Calculations on an O atom (bonded to 2 In and 1 Zn; to 2 In, 1 Ga and 1 Zn without the defect; 3.02 Å from the defect) at an O vacancy holding one H (charge -1; as H on metal; the missing O was bonded to 1 In, 2 Ga and 1 Zn; nearest metals Ga at 2.0 Å, Zn at 2.0 Å, Ga at 2.2 Å, In at 2.4 Å and Zn at 3.3 Å) in amorphous InGaZnO4 with r2SCAN meta-GGA (remark: such values missed their lab check; a learned potential made the glass; it may ionize in a larger cell; metals trap two of the electrons, and in HSE06 such forms are almost never as stable as charge +1) yield a ¹⁷O quadrupolar coupling constant C_Q of 3.27 MHz and an EFG tensor asymmetry of 0.68.